{"compound": "Co10V3Ta3", "space_group": "Imm2", "method": "GGA-PBEsol", "mean bond length at the Ta site for 12-fold coordination [angstrom]": 2.589}
{"compound": "Cu4Ni8Nb3Ta", "space_group": "Fmm2", "method": "r²SCAN", "mean bond length at the Ta site for 12-fold coordination [angstrom]": 2.604}
{"compound": "Ni4MoTa5Ru6", "space_group": "Fmm2", "method": "r²SCAN", "mean bond length at the Ta site for 12-fold coordination [angstrom]": 2.779}
{"compound": "Co4Ir8Mo3Ta", "space_group": "Cm", "method": "r²SCAN", "mean bond length at the Ta site for 12-fold coordination [angstrom]": 2.701, "mean bond length at the Mo site for 12-fold coordination [angstrom]": 2.681}
{"compound": "CoTaHf3Zr", "space_group": "Imm2", "method": "GGA-PBEsol", "mean bond length at the Ta site for 12-fold coordination [angstrom]": 2.995}